Simulation summary

With HSE06, we obtain for La on Al's site next to Y on Al's site in α-Al2O3 (R-3c) (charge +1, spin 1/2, about C1 symmetry, nucleus: Al with 6 O at 1.79 to 2.01 Å, 1.97 Å from the atom with the most spin) (remark: the isotropic part lacks core polarization) an isotropic ²⁷Al hyperfine coupling a of -14.5 MHz and an axial ²⁷Al hyperfine coupling b (A∥ = a + 2b) of 0.55 MHz.

With PBEsol on HSE06 geometries, we obtain for a germanium–carbon defect pair (GeAl–CN) in aluminum nitride (AlN) (charge -1, spin 1/2, about Cs symmetry, nucleus: Al with 4 N at 1.87 to 1.91 Å, 2.95 Å from the atom with the most spin, mean of 2 alike) (remark: this charge is never the stable one; the isotropic part lacks core polarization) an isotropic ²⁷Al hyperfine coupling a of -5.73 MHz and an axial ²⁷Al hyperfine coupling b (A∥ = a + 2b) of 1.34 MHz.